Formula, Symmetry, Case, Theory, Remark, Result
PdRuHf2Sb2, I-42d, -, r2SCAN, -, electron polaron coupling constant α 0.342; electron polaron binding energy Ep 9.9 meV; electron polaron effective mass 0.78 m₀; Frohlich coupling strength for holes 0.314; polaron binding energy for holes 9.1 meV; effective LO phonon energy ħω_LO 29 meV
Sr4RhTi3O12, C2/m, -, r2SCAN, has imaginary modes, largest imaginary phonon frequency -363 cm⁻¹
TiBi12O20, I23, -, r2SCAN, -, max. polar LO freq. 688 cm⁻¹
ZnMnWO6, P42nm, -, r2SCAN+U and HSE06, signs depend on the cell's orientation, d15 6.7 pC/N; d31 1.5 pC/N; d33 -0.2 pC/N
lithium hypomanganate (Li3MnO4), Pmn21, -, r2SCAN+U, -, vibrational Helmholtz free energy at 50 K 78 meV per atom; vibrational Helmholtz free energy at 100 K 77 meV per atom; vibrational Helmholtz free energy at 200 K 71 meV per atom; vibrational Helmholtz free energy at 298 K 58 meV per atom; vibrational Helmholtz free energy at 600 K -15 meV per atom; vibrational Helmholtz free energy at 1000 K -165 meV per atom
cobalt silicofluoride (CoSiF6), R-3, at T = 300 K, r2SCAN+U, -, third-order force as a percentage of the second-order force for classical thermal displacements 15; percentage of the inverse lifetime of heat-carrying phonons due to four-phonon collisions 15; wave-like tunneling share of κL in percent 4
Sr2Li3C6O6N6F, P63/m, at T = 600 K, r2SCAN, -, phonon frequency below which 50% of the heat is carried for a grain size of 100 nm 73 cm⁻¹; phonon frequency below which 90% of the heat is carried for a grain size of 100 nm 377 cm⁻¹
Ni3Ca3Si2, Pnma, -, PBEsol, -, phonon energy at 50% accumulation of the 77 K electrical resistivity 16 meV
CrAg3O4F, P-43m, -, r2SCAN, -, electron polaron coupling constant α 3.00; electron polaron binding energy Ep 108 meV; electron polaron effective mass 4.8 m₀; Frohlich coupling strength for holes 2.20; polaron binding energy for holes 79 meV; hole-polaron mass m_pol 2.1 m₀
Al4SrSb2O12, I4/m, CB electrons, r2SCAN + spin-orbit coupling, -, max. power factor/τ (T = 300 K) 2.7 ×10¹⁰ W/(m K² s); max. power factor/τ (T = 600 K) 7.4 ×10¹⁰ W/(m K² s); max. power factor/τ (T = 900 K) 13 ×10¹⁰ W/(m K² s)
Zn2PtSc3, P-3m1, -, r2SCAN, -, Tc (μ* = 0.10) 1.6 K; Tc (μ* = 0.16) 0.55 K
In2SeS2, I41md, -, r2SCAN+rVV10 and r2SCAN, -, "square of the largest thickness-shear coupling factor k 3.4 %; largest thin-film piezoelectric coefficient e31,f 0.23 C m⁻²; highest piezoelectric harvester figure of merit 0.9 GPa"